Simulation summary

Ga3Al2N2As3 [R3m], fixed Ga3Al2N2P3 cell by DFT-r2SCAN => average nearest-neighbor distance 2.099 Å, average distance from the As site to its 4 nearest neighbors 2.318 Å